First-principles data

tetragonal Ag₃CdIn₄ intermetallic (#139), (112) slab
functional: r2SCAN+rVV10
work function: 4.25 eV

cubic NbWTc₂ intermetallic (#225), (221) slab
functional: r2SCAN meta-GGA
work function: 4.07 eV